Simulation summary

We ran DFT-LDA on Ga2TeS (R-3m) (remark: without LO-TO splitting) and found that its highest-frequency Γ mode without LO–TO splitting is 170 cm-1.